At the DFT-r2SCAN level, magnesium incorporated on the gallium sublattice adjacent to oxygen incorporated on the arsenic sublattice in zinc-blende GaAs [F-43m] (charge 0, Cs symmetry, local vibrational mode: the 4th highest of 4) (remark: may lie within the host's longitudinal optical band) shows a fractional contribution of the defect's magnesium atom to the kinetic energy of the mode of 0.51, a fraction of the mode's kinetic energy on one As atom 2.60 Å from the defect Mg atom of 0.08, a fractional contribution of the defect's oxygen atom to the kinetic energy of the mode of 0.06, a fraction of the mode's kinetic energy on an As atom 2.64 Å from the defect's Mg (larger fraction of 2 such atoms) of 0.03, a KE(As)/KE(mode) for As at 2.64 Å from defect Mg (lower ratio of 2 such atoms) of 0.03 and a greater of the fractional contributions to the mode kinetic energy from the 2 Ga neighbours 1.97 Å away from the O of the defect of 0.03. According to r²SCAN+rVV10, the reaction Te-O + NH3 → Te-NH2 + H-O of one molecule with one Te-O bond in amorphous TeO2 (at one 2.03 Å bond picked as typical, with the attacked Te bonded to 4 O, and the leaving O to 2 Te at an angle of 123° to the bond) (remark: not checked against measurements; a learned potential made the glass; other bonds change too) has a pre-reactive complex energy relative to the separated reactants (free molecule and empty glass) of -0.20 eV. According to r²SCAN+rVV10, the band of the O-H stretch of hydrogen-bonded OH bonded to Hf and Si (one mode per cell) at the reacting site before the step O-HfCl3* + glycol → O-HfCl2(OCH2CH2OH)* + HCl (earlier: HfCl4 binds at O-H and loses Cl as HCl) on hydroxylated (101) face of α-cristobalite SiO2 with 4.9 OH nm⁻² present as single silanols (simulation cell of 1.6 nm²) (remark: such values missed their lab check in r2SCAN+rVV10; rough for a hydrogen-bonded group) has a 0→1 transition wavenumber (Morse oscillator estimate) of 3326 cm-1. According to r²SCAN+rVV10, N2/Cu(100), clean surface (molecular adsorption, coverage 0.99 nm⁻²) (remark: this method missed its lab check) has an E_ad (negative values indicate attraction to the surface) of -0.27 eV. According to ωB97X-D3(BJ), the transition state for the gas-phase protolysis reaction Ir(OH)3F3 + H2O → Ir(OH)4F2 + HF (2S+1 = 4) has a breaking Ir–F bond length of 2.63 Å, a Mayer bond order of the scissile iridium–fluorine bond of 0.17, a breaking H–O bond length of 1.46 Å, a Mayer bond order of the scissile hydrogen–oxygen bond of 0.21, a r_Ir–O (forming bond) of 2.63 Å and a Mayer's bond order for the nascent iridium-oxygen bond of 0.19. According to PBEsol on HSE06 geometries, gallium incorporated on the zirconium sublattice adjacent to lanthanum incorporated on the zirconium sublattice in m-ZrO2 (charge -1, spin 1/2, about C1 symmetry, nucleus: La with 7 O at 2.24 to 2.52 Å, part of the defect, 4.44 Å from the atom with the most spin) (remark: this charge is never the stable one) has a local spin population from Voronoi analysis of 0.018 electrons. At the DFT-r2SCAN level, Zn on Ga's site in GaAl3P4 [P-43m] (an ordered alloy) shows a number of singly occupied orbitals in the 0 charge state of 1 and a number of singly occupied orbitals in the -1 charge state of 0.0. According to HSE06 on r²SCAN geometries, an O atom (bonded to 3 Ga; 2.55 Å from the defect) at interstitial H (charge -1; as H on metal; nearest metals Ga at 1.6 Å, Ga at 1.7 Å, Ga at 2.7 Å, Ga at 3.1 Å and Ga at 3.1 Å) in a-In-Ga-O (cation ratio In:Ga = 1:5) (remark: such values missed their lab check; a learned potential made the glass; usually not the lowest form at this charge) has a C_Q(¹⁷O) of 6.02 MHz. According to RPBE ΔSCF on r²SCAN+rVV10 geometries, a surface Nb atom (bonded to 10 Nb, and to Mo and 2 Cl of the adsorbate; level with the adsorbate-free surface's top heavy atom; one of 4 alike) beside the adsorbed product of the step MoCl5 → MoCl4* + Cl* on bare Nb(110) (coverage 0.81 per nm²) (remark: its lab check passed, but had no case like this; the product may have lower forms) has a Nb 3d5/2 BE (vs. E_F, one-point calibration to experiment) of 202.75 eV and a Nb 3d5/2 BE shift from the substrate signal of 0.48 eV. At the r²SCAN on HSE06 geometries level, N on O's site next to Y on Hf's site in monoclinic HfO2 [P21/c] (charge -1, spin 1/2, on the O site with 4 Hf at a mean 2.20 Å, about C1 symmetry, nucleus: O with 3 Hf at 2.04 to 2.15 Å, 2.79 Å from the atom with the most spin) (remark: this charge is never the stable one; in a test radical the isotropic part was over 25% off the all-electron value) shows a ¹⁷O A_iso of -10.3 MHz and an A_dip(¹⁷O) (A∥ = A_iso + 2A_dip) of -6.53 MHz. At the PBEsol ΔSCF on r²SCAN+rVV10 geometries level, a surface W atom (bonded to 10 W, and to Si of the adsorbate; 0.1 Å above the adsorbate-free surface's top heavy atom; one of 3 alike) beside reacted SiCl2 (split into ClSi (on W) and Cl (on W)) on W(110) (clean surface) (adsorbed at a surface density of 0.88 × 10¹⁴ per cm²) (remark: its lab check passed, but had no case like this; other products may be lower) shows a W 4f7/2 BE (vs. E_F, one-point calibration to experiment) of 31.26 eV and a W 4f7/2 BE shift from the substrate signal of -0.14 eV. At the r²SCAN+rVV10 level, the reaction Sr-O + NH3 → Sr-NH2 + H-O of one molecule with one Sr-O bond in glassy SrTiO3 (at one 2.79 Å bond picked as typical, with the attacked Sr bonded to 8 O, and the leaving O to 3 Ti and 2 Sr at angles of 75°, 83°, 88° and 161° to the bond) (remark: not checked against measurements; a learned potential made the glass; other bonds change too; the search is unsure in glasses with a metal) shows a pre-reactive complex energy relative to the separated reactants (free molecule and empty glass) of 1.08 eV. At the RPBE-D3(0) on r²SCAN+rVV10 geometries level, graphene (free-standing) with a divacancy whose 4 rim atoms are N instead of C, plus one C atom (remark: r2SCAN+rVV10 missed the one such barrier measured; only between two bound sites, not for getting free; leaving the opening costs more; changing places with one of the sheet's atoms may be far easier; partly strain, at r2SCAN+rVV10's lattice constant) shows a penetration barrier through the sheet from the landing site of 0.14 eV. At the r²SCAN on HSE06 geometries level, fluorine incorporated on the oxygen sublattice adjacent to nitrogen incorporated on the oxygen sublattice in HfZrO4 [Pc] (polar orthorhombic phase, Hf and Zr in alternate (001) planes, charge +1, spin 1/2, on the O site with 1 Hf and 2 Zr at a mean 2.11 Å and the O site with 2 Hf and 1 Zr at a mean 2.11 Å, about C1 symmetry, nucleus: O with 2 Hf at 2.04 to 2.17 Å and 1 Zr at 2.16 Å, 2.63 Å from the atom with the most spin) (remark: this charge is never the stable one) shows a nuclear quadrupole coupling constant of ¹⁷O of 1.60 MHz and a local spin population from Voronoi analysis of 0.052 electrons. According to r²SCAN+rVV10, the band of the wag of NH2 bonded to Al (mixed with the rock of NH2 bonded to Al; the higher in wavenumber of 2 such; one mode per cell) at the reacting site after the step N-H* + HfCl4 → N-HfCl3* + HCl on NH2/H-terminated AlN(10-10) (one NH2 on each surface Al, one H on each surface N) (simulation cell of 0.9 nm²) (remark: noisy force constants; the product may have lower forms) has a contribution of the assigned motion to the band of 60 %. According to LAK on r²SCAN geometries, an O atom (bonded to 3 In and 1 Zn; 3.76 Å from the defect) at interstitial H (charge -1; as a hydroxyl; nearest metals In at 2.6 Å, In at 2.7 Å, Ga at 2.7 Å, In at 2.8 Å and In at 3.0 Å) in amorphous indium gallium zinc oxide with an atomic ratio of In:Ga:Zn = 2:1:2 (remark: such values missed their lab check; a learned potential made the glass; it may ionize in a larger cell; metals trap two of the electrons, and in HSE06 such forms are almost never as stable as charge +1; includes a lasting rearrangement of the glass) has a C_Q(¹⁷O) of -2.84 MHz. At the transition-state theory with Eckart tunneling on r²SCAN-D4//ωB97X-D3(BJ) level, the homogeneous gas-phase protolytic reaction between BBr2OCH3 and CH3OH producing BBr(OCH3)2 and HBr (remark: the same calculation in ωB97M-V missed its lab check on rates) shows a log10 of the high-pressure-limit rate constant (cm³ molecule⁻¹ s⁻¹) at 100 °C of -14.4, a log10 of the high-pressure-limit rate constant (cm³ molecule⁻¹ s⁻¹) at 200 °C of -14.5, a log10 of the high-pressure-limit rate constant (cm³ molecule⁻¹ s⁻¹) at 300 °C of -14.6 and a log10 of the high-pressure-limit rate constant (cm³ molecule⁻¹ s⁻¹) at 400 °C of -14.6. According to r²SCAN+rVV10, the reaction N2H4 → NHNH2* + H* (dissociative adsorption) on unpassivated Ta(110) surface (surface supercell of 1.23 nm²) has a d(H–N) at the TS (bond cleaved) of 1.24 Å and a lower bound on the imaginary frequency of the transition state of 1034 cm-1. At the DFT-r2SCAN level, a Ga atom (bonded to 6 O at 1.92 to 2.16 Å) in a-In-Ga-O (cation ratio In:Ga = 1:2) (defect-free quenched configuration #8) (remark: such values missed their lab check; a learned potential made the glass) shows a ⁷¹Ga quadrupolar coupling constant C_Q of 16.2 MHz and an electric field gradient asymmetry parameter of 0.12. According to LAK on r²SCAN+rVV10 geometries, S-site-doped 2H-MoS2 (P63/mmc) with an atomic ratio As/(S + As) of 1.56% (5.8×10²⁰ cm⁻³) (non-SOC calculation, bulk layered phase, ordered array of charge-neutral dopants, undoped lattice constants from r2SCAN+rVV10) (remark: not checked against measurements) has a number of free holes per dopant atom of 1. At the DFT-r2SCAN level, a free-standing 1.05 nm diameter [100] nanowire of Al3Hf [I4/mmm] (D022 structure, 20 atoms per repeat, as Al15Hf5, 300 K, current along the wire) (remark: not checked against measurements; partly reconstructed from the ideal cut) shows a Sharvin conductance at a Fermi-level offset of -0.2 eV of 6.03 G₀, a Sharvin conductance at a Fermi-level offset of -0.1 eV of 6.71 G₀, a Sharvin conductance at a Fermi-level offset of +0.1 eV of 6.45 G₀ and a Sharvin conductance at a Fermi-level offset of +0.2 eV of 6.00 G₀. According to HISS, a missing Si atom close to the Si3N4/Si(001) heterointerface (d = 9.3 Å into Si from interface 1, 4 bonded Si neighbours) (remark: one site in one model; a nearby site is lower; a lower state of another sort isn't counted; the same calculation in HSE06 missed its lab check) has an effective correlation energy U for defect charge q = +1 of 0.63 eV. At the r²SCAN+rVV10 level, an O vacancy near the interface of La-doped HfO2/SiO2 on Si(001) (0.3 Å into the amorphous SiO2 from interface 3, the second interface of SiO2 with HfO2, total charge 0, reaction: the O vacancy + H2 → 2 H on its cations) (remark: one path at one site in one model; not checked against measurements) shows a forward activation energy of 0.13 eV, an activation energy of the reverse reaction of 1.23 eV and a ΔE = E_final − E_initial of -1.10 eV. At the G0W0@ωB97X-D3(BJ)//ωB97X-D3(BJ) level, gaseous SeO2F2 (name: difluorodioxoselenium) shows an IE of occupied level 1, numbered from the top with degenerate levels merged of 13.5 eV, an IE of occupied level 2, numbered from the top with degenerate levels merged of 14.5 eV, an IE of occupied level 3, numbered from the top with degenerate levels merged of 16.0 eV, an IE of occupied level 4, numbered from the top with degenerate levels merged of 17.0 eV, an IE of occupied level 5, numbered from the top with degenerate levels merged of 17.6 eV and an IE of occupied level 6, numbered from the top with degenerate levels merged of 18.7 eV.